Simulation summary

r2SCAN+rVV10 gives the orthorhombic Ti$_{2}$MnNiSi$_{2}$ (102) surface (space group #31) an E$_{surf}$ of 2.61 J/m².

r2SCAN predicts that the (0001) surface of Sr2NiPd3 (space group R-3m) (no spin) has an E$_{surf}$ of 1.04 J/m².

r2SCAN predicts that the monoclinic RbTiTe$_{2}$ (100) surface (space group #12) has an E$_{surf}$ of 0.14 J/m².

r2SCAN+rVV10 predicts that the triclinic Zr$_{3}$B$_{2}$P$_{8}$O$_{24}$F$_{10}$ (10-1) surface (space group #2) has an E$_{surf}$ of 0.13 J/m².

r2SCAN gives the (001) surface of CuV8O20 (space group P2/m) an E$_{surf}$ of 0.21 J/m².

r2SCAN gives the cubic Ge$_{3}$N$_{4}$ (111) surface (space group #215) (remark: may be polar) an E$_{surf}$ of 1.80 J/m².

r2SCAN predicts that the hexagonal NbNiSi (21-31) surface (space group #189) (NM calculation) has an E$_{surf}$ of 2.43 J/m².

PBEsol gives the orthorhombic CoNi (210) surface (space group #62) an E$_{surf}$ of 2.66 J/m².

r2SCAN predicts that the (211) surface of MnAl12 (space group Im-3) has an E$_{surf}$ of 1.21 J/m².

r2SCAN gives the tetragonal Zn$_{2}$SiO$_{4}$ (110) surface (space group #91) an E$_{surf}$ of 1.16 J/m².

r2SCAN gives the chalcopyrite-type CuFeSe$_{2}$ (111) surface (remark: may be polar) an E$_{surf}$ of 0.51 J/m².

r2SCAN+rVV10 predicts that the triclinic Cu$_{7}$Ge$_{8}$Sb$_{5}$S$_{24}$ (110) surface (space group #1) (remark: perhaps lowered by a distortion) has an E$_{surf}$ of 0.46 J/m².

r2SCAN+rVV10 gives the monoclinic Zn$_{3}$Te$_{2}$Se (33-1) surface (space group #9) an E$_{surf}$ of 0.47 J/m².

r2SCAN+rVV10 predicts that the rhombohedral Al$_{4}$C$_{3}$ (0001) surface has an E$_{surf}$ of 1.40 J/m².

r2SCAN gives the cubic BeO (210) surface (space group #205) an E$_{surf}$ of 0.18 J/m².

r2SCAN gives the monoclinic Ti$_{8}$C$_{3}$N$_{4}$ (010) surface (space group #12) an E$_{surf}$ of 1.71 J/m².

r2SCAN predicts that the monoclinic BiTaO$_{5}$ (100) surface (space group #9) (remark: may be polar) has an E$_{surf}$ of 0.90 J/m².

r2SCAN predicts that the (210) surface of ScPtZn2 (space group Fm-3m) has an E$_{surf}$ of 1.53 J/m².

r2SCAN gives the tetragonal Fe$_{2}$RhPd (112) surface (space group #139) an E$_{surf}$ of 1.94 J/m².

r2SCAN gives the orthorhombic La$_{2}$MoO$_{6}$ (010) surface (space group #68) an E$_{surf}$ of 0.69 J/m².

r2SCAN predicts that the tetragonal Ti$_{4}$MnGa$_{3}$ (201) surface (space group #123) has an E$_{surf}$ of 1.60 J/m².

r2SCAN gives the (111) surface of FeBe2 (space group Fd-3m) an E$_{surf}$ of 2.84 J/m².

r2SCAN+rVV10 predicts that the monoclinic B$_{8}$O$_{3}$S$_{6}$ (100) surface (space group #5) has an E$_{surf}$ of 0.98 J/m².

PBEsol predicts that the (10-11) surface of NbMnSi (space group P-62m) has an E$_{surf}$ of 2.94 J/m².